Computed values

Cd2Zn2TeSe3 (space group C2), Cu on Zn's site; r²SCAN+rVV10, against HSE06's band edges; acceptor charge transition level referenced to the VBM: 0.89 eV; depth of the deepest CTL from the closest band edge: 0.89 eV; defect emission peak energy: 0.70 eV; classical carrier capture barrier ΔEb: 0.65 eV